Simulation summary

Formula	Space group	Case	Theory	Remark	Result
UBi₂ (1 0 0)	P4/nmm, #129	4.4 Å film	r²SCAN	not the ground state	net moment 0.71 μB per atom
Al2SnBr6	R3	-	PET-OMAD-S+D3(BJ) (machine-learned potential)	-	energy of formation -1.07 eV per atom
BaCaZnS₃	Cmcm, #63	neutral V(Ca), 36-atom cell	r²SCAN+D3(BJ)-ATM	doubtful: the moment doesn't fit the electron count, so bands are partly filled on this k-mesh	net spin moment of the cell 1.5 μB; largest spin moment on one atom 0.181 μB
Nb₂CSSe	-	neutral V(Nb) (6-fold site) in a sheet, 35-atom cell, from the pure elements	LDA	doubtful: it includes the strain energy of another functional's geometry	defect formation energy 6.60 eV
SrCaNi₄F₁₂	C2/m, #12	-	LDA+U	-	calculated band gap 4.26 eV
Ta₈V	I4/mmm, #139	-	PET-OMat-S (machine-learned potential)	-	lowest optical phonon at the zone centre (negative if imaginary) 71.61 cm⁻¹
BaNiSnGe₂	I4mm, #107	-	PBEsol	-	lowest optical phonon at the zone centre (negative if imaginary) 88.52 cm⁻¹
Hf5Ge3	P63/mcm	Al substituting for Ge, 1 in 12	HSE06	-	density of states within about 0.4 eV of the Fermi level 0.364 states/eV per atom
Ga2Al2AsSb3	Cm	(010) surface, 10.7 Å film	rMS-RPBEl	doubtful: it includes the strain energy of another functional's geometry	surface energy 0.50 J/m²
Sn5Ge5Si2	P3m1	P substituting for Ge (site 1 of 5), 1 in 15	r²SCAN	doubtful	substitution energy 0.30 eV
Cr4VTe8	P-3m1	As substituting for Te (4-fold site), 1 in 16	PBEsol+DMFT	-	largest lasting moment of a d shell in the paramagnet 3.255 μB; largest instantaneous moment of a d shell 3.498 μB
KLiCu₂Cl₄	I222, #23	neutral Li(Cu), 32-atom cell	HSE12	-	calculated widest gap near the Fermi level 4.269 eV; calculated gap between filled and empty levels 4.269 eV
CoAgCu₂ (11-20)	R3m, #160	6.5 Å film	PBEsol	-	surface energy 1.55 J/m²
TiWNi₂Si₂ (0 1 0)	P2₁/m, #11	7.2 Å film	r²SCAN	-	density of states within about 0.2 eV of the Fermi level 0.798 states/eV per atom
ZnCu3S4	P-43m	-	LDA	-	bulk modulus 97 GPa
Ta₅AlSi₂	I4/mcm, #140	-	r²SCAN	-	lattice constant a 6.597 Å; lattice constant c 11.91 Å